First-principles data

When rhombohedral Al₃In₄P₆As (R3m) is calculated with GGA-PBEsol, the direction-averaged hole mass m_h (harmonic mean) is 0.240 m_e.

When monoclinic Mg₄SrO₅ (C2/m) (biaxial ε_∥ = +4.5%, (001) plane) is calculated with r²SCAN, the direction-averaged hole mass m_h (harmonic mean) is 0.932 m_e and the half-trace of the in-plane stress tensor (compression negative) is 7.952 GPa.

When C10H8N6 (P21) (at 1.5 GPa) is calculated with LDA (remark: doubtful), the direction-averaged hole mass m_h (harmonic mean) is 5.387 m_e.

We ran r²SCAN on orthorhombic AlNbO₄ (aluminium niobate) (P2₁2₁2) and found that its direction-averaged hole mass m_h (harmonic mean) is 1.562 m_e.